Calculated properties

Compound & Space group & Functional & Result \\
\hline
CoNi3CaO8 & R-3m, #166 & r²SCAN+U, with independent particles & film extinction coefficient at 365 nm 1.46; thin-film refractive index (n) at λ = 365 nm 2.59 \\
La4BaSi3O13 & P-3, #147 & r2SCAN & D_calc 5.38 g cm⁻³; ΔE vs. competing phases -25 meV per atom; cohesive energy Ec 6.82 eV per atom \\